Relaxed structures from a DFT study of interstitial Li at the Si core of the Frank partial of vacancy type in SiC (P63mc)

They can include metastable forms and reference structures, such as a clean host or a free molecule. Learned potentials proposed many of the starting structures, and made any amorphous part.

The defect in the dipole's cell (C360LiSi360, charge -3), relaxed in r2SCAN:
721
Lattice="15.9459 -19.0004 0.0069 16.0182 19.0004 0.1043 0 0 12.3107" pbc="T T T"
Si 21.26 -10.886 0.047
C 15.932 -9.074 0.033
Si 19.465 -8.44 0.047
C 14.187 -6.49 0.045
C 21.249 -8.995 0.052
Si 24.795 -8.028 0.067
C 19.467 -6.555 0.062
Si 15.971 -5.933 0.059
Si 21.22 -5.875 0.069
C 16.015 -4.062 0.086
C 21.22 -4.02 0.083
C 10.704 -3.711 0.059
Si 17.777 -3.441 0.087
Si 12.54 -3.338 0.088
Si 22.951 -3.341 0.097
C 17.847 -1.569 0.109
C 23.036 -1.489 0.144
Si 16.113 -0.935 0.125
Si 21.274 -0.929 0.119
C 28.166 -0.277 0.1
C 16.101 0.93 0.144
C 21.205 0.9 0.117
Si 19.497 1.542 0.12
C 8.986 2.865 0.116
C 24.708 3.121 0.101
C 14.285 3.412 0.14
C 19.483 3.416 0.108
Si 10.726 3.746 0.143
Si 21.256 3.961 0.1
Si 16.025 4.057 0.123
C 10.686 5.608 0.109
Si 7.113 5.744 0.067
C 16.006 5.931 0.105
Si 12.453 6.379 0.108
Si 17.771 6.567 0.097
C 7.125 7.656 0.066
C 12.464 8.26 0.093
C 17.766 8.46 0.084
Si 10.656 8.691 0.086
Si 15.991 9.08 0.086
C 10.659 10.575 0.071
C 12.683 -1.512 0.161
Si 10.974 -0.869 0.214
Si 14.372 1.551 0.175
C 11.035 0.919 0.273
Si 24.335 1.341 0.268
Si 9.213 1.02 0.385
Si 6.342 0.233 1.223
C 7.998 -3.324 1.407
Si 4.458 -2.304 1.434
C 4.498 -0.361 1.369
C 16.796 -16.753 1.494
C 18.623 -14.199 1.531
C 13.24 -14.036 1.523
Si 15.035 -13.492 1.528
C 9.732 -11.1 1.531
Si 13.285 -10.826 1.545
C 7.943 -8.394 1.509
Si 11.51 -8.152 1.543
C 6.164 -5.682 1.483
Si 7.967 -5.227 1.466
C 2.636 -2.906 1.461
Si 0.808 0.323 1.462
C 6.353 2.288 1.486
Si 2.666 2.876 1.484
Si 20.404 -13.52 1.554
C 15.042 -11.569 1.551
C 20.4 -11.587 1.579
Si 18.604 -11.001 1.567
C 18.593 -9.099 1.581
C 13.263 -8.931 1.558
C 23.923 -8.742 1.605
Si 16.823 -8.46 1.577
Si 22.113 -8.308 1.597
C 16.833 -6.571 1.596
C 22.11 -6.442 1.606
C 11.514 -6.268 1.556
Si 18.597 -5.943 1.604
Si 13.331 -5.835 1.586
Si 23.86 -5.717 1.614
C 18.624 -4.072 1.623
C 13.388 -3.985 1.623
C 23.827 -3.907 1.622
Si 15.17 -3.419 1.63
Si 20.371 -3.413 1.628
Si 9.812 -3.013 1.601
Si 25.459 -2.964 1.628
C 29.129 -2.941 1.615
Si 24.141 -1.089 1.649
C 30.938 -0.307 1.597
C 25.31 0.413 1.574
Si 27.256 0.557 1.629
Si 22.203 1.488 1.621
C 27.384 2.522 1.614
Si 29.204 3.024 1.61
Si 8.03 3.306 1.631
C 22.098 3.354 1.639
Si 23.887 3.805 1.641
Si 18.641 4.048 1.65
C 8.029 5.221 1.617
C 23.936 5.653 1.631
C 13.367 5.845 1.649
C 18.639 5.926 1.636
Si 25.761 5.997 1.628
Si 9.772 6.099 1.64
Si 15.122 6.539 1.642
Si 20.421 6.49 1.63
C 9.796 7.986 1.627
Si 7.979 8.377 1.607
C 15.119 8.426 1.628
C 20.418 8.379 1.62
Si 23.994 8.713 1.622
Si 13.325 8.95 1.628
Si 18.657 9.071 1.62
C 13.314 10.851 1.614
C 18.642 10.97 1.609
Si 11.505 11.319 1.606
Si 22.201 11.409 1.607
Si 16.86 11.634 1.61
C 11.489 13.244 1.595
C 16.845 13.553 1.599
Si 13.226 14.097 1.605
Si 18.642 14.176 1.587
Si 14.996 16.763 1.592
C 15.261 -1.555 1.665
C 20.437 -1.56 1.655
Si 13.537 -0.915 1.698
Si 18.696 -0.938 1.655
C 13.554 0.927 1.726
C 18.662 0.924 1.662
Si 16.938 1.561 1.677
C 11.673 3.323 1.692
C 16.887 3.439 1.661
Si 13.402 3.992 1.676
C 9.95 -1.181 1.782
Si 11.816 1.508 1.786
C 8.763 -0.074 2.03
C 7.289 -0.566 2.595
Si 7.181 -2.512 2.9
Si 3.58 0.298 2.939
C 14.057 -16.691 3.042
Si 15.888 -16.106 3.039
Si 8.845 -7.855 3.047
C 8.83 -5.955 3.023
Si 5.315 -4.948 3.016
C 5.351 -3.008 2.979
C 1.738 -0.326 2.986
C 3.594 2.235 3.015
Si 5.408 2.901 3.034
C 15.919 -14.173 3.064
Si 17.717 -13.563 3.074
Si 12.391 -13.302 3.066
C 17.715 -11.638 3.1
C 12.387 -11.382 3.082
Si 15.941 -10.973 3.095
Si 21.26 -10.888 3.125
Si 10.638 -10.575 3.072
C 15.931 -9.074 3.11
C 21.248 -8.998 3.131
C 10.599 -8.68 3.077
Si 14.173 -8.369 3.103
Si 19.467 -8.439 3.125
Si 24.797 -8.038 3.149
C 19.471 -6.552 3.14
C 14.187 -6.49 3.123
C 24.799 -6.171 3.15
Si 15.972 -5.933 3.137
Si 21.226 -5.871 3.147
Si 10.655 -5.575 3.094
C 10.704 -3.711 3.136
Si 28.17 -2.316 3.146
C 28.106 -0.267 3.15
Si 29.998 0.354 3.133
C 5.383 4.872 3.086
Si 7.113 5.743 3.144
C 7.125 7.655 3.144
C 10.663 10.571 3.148
C 21.303 10.839 3.147
Si 19.54 11.584 3.145
C 14.151 13.494 3.144
C 19.531 13.502 3.129
Si 15.936 14.193 3.138
C 15.917 16.114 3.128
Si 17.744 16.754 3.106
Si 26.517 -5.246 3.151
C 16.015 -4.062 3.164
C 21.235 -4.01 3.159
Si 17.777 -3.44 3.166
Si 12.539 -3.338 3.166
Si 22.973 -3.325 3.163
C 26.483 -3.317 3.15
C 17.844 -1.569 3.191
C 12.682 -1.513 3.239
C 23.121 -1.44 3.181
Si 16.113 -0.935 3.205
Si 21.326 -0.907 3.177
C 16.106 0.929 3.222
C 21.262 0.911 3.179
Si 24.467 1.241 3.19
Si 19.538 1.538 3.191
C 8.987 2.865 3.193
C 24.73 3.088 3.152
Si 26.559 3.32 3.159
C 14.286 3.412 3.217
C 19.489 3.414 3.186
Si 10.726 3.746 3.22
Si 21.259 3.962 3.181
Si 16.027 4.056 3.2
C 26.613 5.251 3.164
C 10.686 5.608 3.186
C 21.278 5.836 3.17
C 16.006 5.931 3.182
Si 23.078 6.321 3.166
Si 12.454 6.378 3.186
Si 17.771 6.566 3.174
C 23.075 8.2 3.162
C 12.466 8.258 3.17
C 17.766 8.46 3.161
Si 10.659 8.688 3.163
Si 21.322 8.947 3.158
Si 15.991 9.079 3.164
C 15.974 10.98 3.152
Si 14.175 11.559 3.152
Si 10.973 -0.87 3.292
Si 14.375 1.551 3.253
C 11.034 0.919 3.35
Si 9.212 1.02 3.462
Si 6.343 0.233 4.303
C 4.501 -0.361 4.446
Si 7.967 -5.228 4.544
C 7.998 -3.324 4.485
C 2.637 -2.906 4.539
Si 4.459 -2.304 4.51
Si 0.801 0.323 4.536
C 16.794 -16.755 4.572
C 18.622 -14.2 4.609
C 13.242 -14.036 4.602
Si 15.035 -13.492 4.607
Si 20.403 -13.521 4.632
C 15.043 -11.569 4.629
C 9.732 -11.101 4.609
Si 18.604 -11.001 4.645
Si 13.286 -10.826 4.624
C 13.263 -8.931 4.636
C 7.944 -8.391 4.587
Si 11.51 -8.151 4.622
C 11.514 -6.268 4.634
C 6.164 -5.681 4.561
C 6.354 2.288 4.563
Si 2.666 2.874 4.564
C 20.399 -11.588 4.657
C 18.593 -9.099 4.659
C 23.922 -8.749 4.684
Si 16.824 -8.46 4.654
Si 22.114 -8.308 4.674
C 16.835 -6.57 4.673
C 22.112 -6.442 4.683
Si 18.6 -5.94 4.681
Si 13.331 -5.835 4.663
Si 23.862 -5.712 4.688
C 18.631 -4.068 4.699
C 13.387 -3.985 4.701
C 23.835 -3.898 4.693
Si 15.168 -3.419 4.706
Si 20.382 -3.405 4.699
Si 9.812 -3.014 4.678
Si 25.478 -2.955 4.693
C 29.114 -2.932 4.682
C 15.256 -1.556 4.741
C 20.467 -1.549 4.714
Si 24.215 -1.07 4.701
Si 18.715 -0.937 4.723
C 30.916 -0.308 4.669
C 25.348 0.438 4.675
Si 27.226 0.524 4.689
C 18.683 0.925 4.734
Si 22.253 1.462 4.729
C 27.387 2.522 4.693
Si 29.2 3.024 4.691
Si 8.03 3.306 4.708
C 22.109 3.335 4.713
C 16.888 3.438 4.738
Si 23.896 3.778 4.696
Si 18.642 4.046 4.724
C 8.029 5.221 4.694
C 23.94 5.638 4.698
C 13.368 5.844 4.727
C 18.638 5.926 4.713
Si 25.761 5.995 4.705
Si 9.773 6.099 4.718
Si 15.123 6.538 4.719
Si 20.418 6.496 4.705
C 9.797 7.985 4.705
Si 7.979 8.374 4.685
C 15.121 8.424 4.706
C 20.416 8.382 4.697
Si 23.995 8.717 4.699
Si 13.327 8.947 4.706
Si 18.656 9.072 4.698
C 13.317 10.846 4.693
C 18.642 10.971 4.687
Si 11.509 11.31 4.688
Si 22.201 11.41 4.685
Si 16.86 11.634 4.688
C 11.494 13.226 4.682
C 16.845 13.552 4.676
Si 13.221 14.1 4.681
Si 18.642 14.175 4.665
Si 14.982 16.759 4.667
Si 13.535 -0.915 4.774
C 13.553 0.927 4.802
Si 16.951 1.56 4.751
C 11.673 3.324 4.769
Si 13.402 3.992 4.753
C 9.95 -1.181 4.86
Si 11.815 1.508 4.863
C 8.763 -0.074 5.108
C 7.29 -0.567 5.674
Si 7.181 -2.512 5.978
Si 3.581 0.299 6.014
C 14.055 -16.694 6.121
Si 15.886 -16.106 6.118
C 15.918 -14.173 6.142
Si 12.39 -13.303 6.144
Si 10.638 -10.575 6.15
Si 8.845 -7.855 6.126
C 8.83 -5.955 6.101
Si 5.315 -4.948 6.093
C 5.351 -3.008 6.057
C 1.738 -0.326 6.058
C 3.594 2.234 6.092
Si 5.407 2.898 6.111
Si 17.716 -13.564 6.152
C 17.715 -11.639 6.178
C 12.386 -11.383 6.159
Si 15.94 -10.974 6.173
Si 21.26 -10.888 6.203
C 15.931 -9.075 6.187
C 21.248 -8.999 6.208
C 10.598 -8.68 6.155
Si 14.173 -8.369 6.181
Si 19.468 -8.439 6.202
Si 24.797 -8.039 6.224
C 19.472 -6.551 6.217
C 14.187 -6.49 6.2
C 24.799 -6.174 6.224
Si 15.972 -5.933 6.214
Si 21.227 -5.87 6.222
Si 10.655 -5.575 6.172
Si 26.517 -5.247 6.228
C 16.015 -4.062 6.239
C 21.237 -4.008 6.233
C 10.704 -3.711 6.214
Si 17.776 -3.44 6.238
Si 12.539 -3.338 6.244
Si 22.978 -3.32 6.228
C 26.484 -3.322 6.228
Si 28.168 -2.315 6.223
C 23.132 -1.434 6.231
C 28.094 -0.273 6.223
Si 29.987 0.35 6.217
Si 24.478 1.246 6.155
C 24.723 3.092 6.233
Si 26.557 3.314 6.236
Si 21.257 3.966 6.245
C 5.384 4.872 6.163
C 26.611 5.249 6.243
Si 7.113 5.744 6.222
C 21.277 5.838 6.241
Si 23.078 6.32 6.233
C 7.125 7.655 6.222
C 23.075 8.199 6.235
C 12.467 8.257 6.248
C 17.766 8.46 6.239
Si 10.659 8.687 6.242
Si 21.322 8.947 6.234
Si 15.991 9.079 6.242
C 10.664 10.57 6.229
C 21.303 10.839 6.225
C 15.973 10.981 6.23
Si 14.175 11.561 6.229
Si 19.54 11.584 6.223
C 14.149 13.497 6.221
C 19.532 13.501 6.207
Si 15.935 14.193 6.213
C 15.914 16.114 6.201
Si 17.741 16.753 6.182
C 17.843 -1.569 6.254
C 12.681 -1.512 6.317
Si 16.112 -0.935 6.275
Si 21.336 -0.908 6.25
C 16.105 0.93 6.291
C 21.263 0.913 6.274
Si 19.537 1.539 6.272
Si 14.375 1.551 6.326
C 8.985 2.865 6.271
C 14.285 3.412 6.294
C 19.488 3.415 6.261
Si 10.725 3.746 6.298
Si 16.027 4.056 6.276
C 10.686 5.607 6.264
C 16.006 5.931 6.259
Si 12.454 6.378 6.263
Si 17.771 6.566 6.25
Si 10.973 -0.869 6.37
C 11.034 0.919 6.428
Si 9.212 1.02 6.54
Si 6.341 0.233 7.378
C 4.498 -0.361 7.524
C 16.796 -16.753 7.649
C 6.164 -5.682 7.639
Si 7.967 -5.228 7.622
C 7.998 -3.324 7.562
C 2.636 -2.906 7.615
Si 4.457 -2.304 7.589
Si 0.806 0.323 7.609
C 6.354 2.288 7.641
Si 2.666 2.875 7.64
C 18.623 -14.199 7.686
C 13.238 -14.039 7.68
Si 15.033 -13.493 7.686
Si 20.404 -13.52 7.71
C 15.042 -11.57 7.707
C 20.4 -11.587 7.735
C 9.731 -11.1 7.686
Si 18.604 -11.001 7.722
Si 13.285 -10.827 7.702
C 18.593 -9.099 7.736
C 13.263 -8.931 7.714
Si 16.823 -8.46 7.731
C 7.943 -8.394 7.665
Si 11.51 -8.152 7.7
C 16.833 -6.571 7.75
C 11.514 -6.268 7.712
Si 13.331 -5.835 7.741
C 30.937 -0.306 7.736
Si 18.642 14.175 7.742
Si 14.987 16.764 7.741
C 23.923 -8.744 7.763
Si 22.113 -8.308 7.751
C 22.11 -6.443 7.76
Si 18.597 -5.943 7.757
Si 23.861 -5.717 7.759
C 18.624 -4.072 7.774
C 13.388 -3.985 7.778
C 23.832 -3.909 7.76
Si 15.169 -3.419 7.783
Si 20.371 -3.413 7.768
Si 9.812 -3.013 7.756
Si 25.472 -2.958 7.762
C 29.117 -2.932 7.759
C 15.261 -1.555 7.817
C 20.438 -1.56 7.768
Si 24.187 -1.096 7.766
Si 18.697 -0.938 7.789
C 25.288 0.43 7.763
Si 27.214 0.517 7.773
C 18.659 0.924 7.804
Si 22.176 1.499 7.835
Si 16.936 1.561 7.824
C 27.377 2.512 7.771
Si 29.195 3.018 7.771
Si 8.03 3.306 7.787
C 11.673 3.324 7.847
C 16.886 3.439 7.815
C 22.09 3.361 7.787
Si 23.883 3.802 7.755
Si 13.402 3.992 7.831
Si 18.64 4.048 7.799
C 8.029 5.221 7.772
C 23.934 5.651 7.768
C 13.368 5.844 7.805
C 18.638 5.926 7.79
Si 25.76 5.996 7.781
Si 9.772 6.099 7.796
Si 15.123 6.538 7.797
Si 20.42 6.492 7.782
C 9.796 7.986 7.783
Si 7.979 8.376 7.764
C 15.12 8.425 7.783
C 20.417 8.38 7.775
Si 23.994 8.713 7.776
Si 13.326 8.949 7.784
Si 18.657 9.071 7.776
C 13.315 10.849 7.77
C 18.642 10.97 7.765
Si 11.507 11.317 7.769
Si 22.201 11.409 7.763
Si 16.86 11.635 7.765
C 11.49 13.237 7.767
C 16.845 13.553 7.753
Si 13.221 14.104 7.759
C 9.95 -1.181 7.938
Si 13.537 -0.915 7.851
C 13.554 0.927 7.878
Si 11.816 1.508 7.94
C 8.763 -0.074 8.186
C 7.288 -0.566 8.75
C 5.351 -3.008 9.134
Si 7.18 -2.512 9.055
C 1.735 -0.325 9.137
Si 3.578 0.298 9.093
Si 24.331 1.327 9.098
C 14.059 -16.692 9.197
Si 15.886 -16.106 9.195
C 15.92 -14.172 9.219
Si 17.717 -13.563 9.229
Si 12.387 -13.307 9.223
C 12.383 -11.385 9.237
Si 15.941 -10.973 9.25
Si 10.636 -10.578 9.228
C 10.598 -8.682 9.233
Si 8.844 -7.856 9.203
C 8.83 -5.956 9.179
Si 10.655 -5.575 9.25
Si 5.315 -4.948 9.171
C 23.043 -1.492 9.249
C 3.594 2.235 9.17
Si 5.408 2.901 9.189
C 5.384 4.873 9.241
C 17.716 -11.638 9.255
Si 21.26 -10.886 9.281
C 15.931 -9.074 9.265
C 21.249 -8.995 9.287
Si 14.173 -8.369 9.258
Si 19.466 -8.441 9.28
Si 24.795 -8.03 9.306
C 19.467 -6.555 9.295
C 14.187 -6.49 9.278
C 24.795 -6.157 9.307
Si 15.971 -5.933 9.291
Si 21.22 -5.876 9.298
Si 26.51 -5.225 9.31
C 16.015 -4.062 9.318
C 21.22 -4.02 9.307
C 10.704 -3.711 9.292
Si 17.777 -3.441 9.317
Si 12.54 -3.338 9.321
Si 22.951 -3.344 9.282
C 26.469 -3.278 9.312
Si 28.18 -2.292 9.294
C 17.846 -1.569 9.334
Si 21.279 -0.931 9.301
C 28.168 -0.271 9.262
Si 30.004 0.351 9.278
C 21.195 0.899 9.331
Si 19.49 1.543 9.342
C 8.987 2.865 9.349
C 24.703 3.112 9.288
Si 26.551 3.309 9.309
C 19.481 3.416 9.341
Si 21.253 3.966 9.329
C 26.604 5.245 9.319
C 10.686 5.608 9.342
Si 7.113 5.744 9.3
C 21.276 5.834 9.326
C 16.006 5.931 9.337
Si 23.078 6.312 9.315
Si 12.453 6.379 9.341
Si 17.771 6.567 9.328
C 7.125 7.656 9.3
C 23.075 8.193 9.315
C 12.465 8.259 9.326
C 17.766 8.46 9.317
Si 10.657 8.69 9.32
Si 21.322 8.945 9.313
Si 15.991 9.08 9.319
C 10.66 10.575 9.307
C 21.303 10.838 9.303
C 15.973 10.981 9.307
Si 14.175 11.562 9.306
Si 19.54 11.584 9.301
C 14.151 13.498 9.297
C 19.531 13.502 9.284
Si 15.936 14.195 9.291
C 15.916 16.116 9.278
Si 17.743 16.755 9.259
C 12.683 -1.512 9.394
Si 10.974 -0.869 9.447
Si 16.113 -0.935 9.355
C 16.101 0.93 9.371
Si 14.372 1.551 9.405
C 14.284 3.412 9.372
Si 10.726 3.746 9.376
Si 16.025 4.057 9.354
C 11.035 0.919 9.505
Si 9.213 1.02 9.618
Si 6.342 0.233 10.458
C 7.998 -3.324 10.64
C 4.499 -0.361 10.601
C 16.796 -16.753 10.727
C 7.943 -8.395 10.742
C 6.164 -5.682 10.716
Si 7.967 -5.228 10.699
C 2.636 -2.905 10.693
Si 4.458 -2.303 10.665
Si 0.801 0.325 10.69
C 6.354 2.289 10.718
Si 2.666 2.875 10.718
C 18.623 -14.199 10.764
C 13.246 -14.031 10.756
Si 15.036 -13.489 10.762
Si 20.403 -13.52 10.787
C 15.044 -11.566 10.784
C 20.4 -11.587 10.812
C 9.727 -11.107 10.764
Si 18.603 -11.002 10.8
Si 13.285 -10.828 10.779
C 18.592 -9.1 10.814
C 13.263 -8.932 10.791
C 23.922 -8.742 10.84
Si 16.823 -8.461 10.809
Si 22.116 -8.301 10.83
Si 11.51 -8.152 10.777
C 16.832 -6.571 10.828
C 22.113 -6.43 10.838
C 11.514 -6.268 10.789
Si 18.596 -5.943 10.836
Si 13.331 -5.834 10.818
Si 23.863 -5.683 10.841
C 23.826 -3.851 10.845
Si 9.812 -3.013 10.834
Si 25.442 -2.859 10.817
C 29.126 -2.931 10.831
Si 23.874 -1.039 10.844
C 30.924 -0.307 10.822
Si 27.245 0.52 10.803
C 23.827 0.774 10.846
C 27.385 2.546 10.842
Si 29.196 3.022 10.843
C 8.029 5.221 10.85
Si 7.978 8.377 10.841
C 13.314 10.852 10.848
C 18.642 10.971 10.842
Si 11.506 11.32 10.844
Si 22.201 11.409 10.84
Si 16.86 11.635 10.843
C 11.49 13.244 10.838
C 16.845 13.553 10.831
Si 13.226 14.104 10.833
Si 18.642 14.176 10.82
Si 14.992 16.764 10.818
C 18.624 -4.072 10.854
C 13.388 -3.985 10.856
Si 15.17 -3.419 10.861
Si 20.373 -3.416 10.853
C 15.262 -1.555 10.897
C 20.446 -1.559 10.865
Si 13.538 -0.915 10.93
Si 18.697 -0.939 10.876
C 18.651 0.924 10.89
Si 22.055 1.437 10.874
Si 16.93 1.56 10.907
Si 8.03 3.306 10.863
C 11.673 3.324 10.925
C 22.094 3.304 10.868
C 16.884 3.439 10.894
Si 23.884 3.764 10.852
Si 13.402 3.992 10.909
Si 18.636 4.049 10.881
C 23.929 5.624 10.854
C 13.367 5.845 10.883
C 18.637 5.927 10.869
Si 25.755 5.987 10.859
Si 9.772 6.1 10.874
Si 15.122 6.539 10.875
Si 20.418 6.494 10.862
C 9.795 7.987 10.86
C 15.119 8.426 10.861
C 20.416 8.381 10.853
Si 23.993 8.712 10.854
Si 13.325 8.951 10.861
Si 18.656 9.072 10.854
C 9.95 -1.181 11.015
C 13.554 0.927 10.957
Si 11.816 1.508 11.019
C 8.764 -0.074 11.264
C 7.289 -0.567 11.829
Si 7.181 -2.512 12.133
Si 5.315 -4.948 12.249
C 5.35 -3.008 12.212
C 1.736 -0.325 12.216
Si 3.579 0.3 12.17
C 3.594 2.235 12.247
C 14.057 -16.694 12.276
Si 15.887 -16.106 12.271
C 15.919 -14.172 12.297
Si 17.716 -13.564 12.307
Si 12.389 -13.305 12.295
C 17.716 -11.638 12.333
C 12.384 -11.384 12.314
Si 15.941 -10.973 12.327
Si 10.636 -10.577 12.304
C 10.598 -8.681 12.309
Si 14.173 -8.369 12.336
Si 8.844 -7.856 12.28
C 8.83 -5.956 12.256
Si 10.655 -5.575 12.327
Li 26.08 -0.897 12.301
Si 5.407 2.899 12.266
C 5.384 4.872 12.319
Si 17.742 16.754 12.338
C 24.794 -6.153 12.377
Si 26.509 -5.219 12.374
C 26.467 -3.248 12.368
Si 28.232 -2.323 12.384
Si 30.001 0.347 12.375
Si 26.555 3.31 12.382
C 26.608 5.245 12.397
C 21.277 5.832 12.398
Si 23.078 6.312 12.395
C 23.075 8.193 12.392
Si 21.322 8.945 12.39
C 21.303 10.838 12.381
C 15.973 10.982 12.385
Si 14.175 11.562 12.384
Si 19.54 11.584 12.378
C 14.151 13.499 12.375
C 19.531 13.502 12.362
Si 15.937 14.195 12.369
C 15.916 16.116 12.358
